Calculated properties

Li2Nb4O11(40-1) surface (C2/m, No. 12), O termination above Li (out of LiO), half a plane of Nb, 2 O, O (out of LiO) and Nb by r2SCAN+rVV10 => out-of-plane displacement of outer oxygen atoms (positive away from the slab centre) -0.01 Å
CaMg2Ag(100) surface (Cmcm, No. 63), CaMg2Ag termination above CaMg2Ag by r²SCAN => out-of-plane displacement of outer calcium atoms (positive away from the slab centre) -0.07 Å, out-of-plane displacement of outer magnesium atoms (positive away from the slab centre) -0.07 Å, out-of-plane displacement of outer silver atoms (positive away from the slab centre) -0.10 Å
Cu2CdGeSeS3(010) surface (Cm, No. 8), CuS termination above CdGeSeS by r²SCAN => out-of-plane displacement of outer sulfur atoms (positive away from the slab centre) 0.22 Å, out-of-plane displacement of outer copper atoms (positive away from the slab centre) -0.61 Å
GdTi2O5(101) surface (Pbam, No. 55), Ti termination above GdO2, pattern: 2 of 2 that end so by r2SCAN+U => out-of-plane displacement of outer titanium atoms (positive away from the slab centre) -0.31 Å
Cu3Si(101) surface (I4/mmm, No. 139), half a plane of Si termination above Cu by r²SCAN => out-of-plane displacement of outer silicon atoms (positive away from the slab centre) -0.33 Å
TlAgTe(001) surface (Pnma, No. 62), Tl termination above Te by r2SCAN+rVV10 => out-of-plane displacement of outer thallium atoms (positive away from the slab centre) -0.28 Å
CsK2 (P63/mmc), (10-10) surface, ending in Cs2K over 2 K by r²SCAN => out-of-plane displacement of outer cesium atoms (positive away from the slab centre) -0.17 Å, out-of-plane displacement of outer potassium atoms (positive away from the slab centre) 0.06 Å
Fe7SnN2(101) surface (P4/mmm, No. 123), half a plane of FeSn termination above Fe2N by r²SCAN => out-of-plane displacement of outer iron atoms (positive away from the slab centre) -0.35 Å, out-of-plane displacement of outer tin atoms (positive away from the slab centre) 0.11 Å